DFT results

Task: estimate the r2SCAN + SOC result for holes in InS (space group P6_3/mmc).
Answer: maximum PF/τ at 900 K 27 ×10¹⁰ W/(m K² s)

Task: estimate the r2SCAN with HSE06 band edges result for a Cl-on-O substitution in MgCdO2 (space group R-3m) (in the growth that favours it most) (remark: further charges may be stable).
Answer: defect formation energy at the valence band maximum (q = +1) -0.24 eV